Simulation summary

silver aluminum vanadium oxide AgAl₃V₂O₁₀ (space group R3̄m) | r2SCAN+rVV10 | cell volume per atom 11.3 A^3/atom
V₂O₅ (vanadia) (space group C2/m) | G₀W₀@r2SCAN | G_0W_0 lifetime τe at E − E_CBM = 15 eV 1.18 fs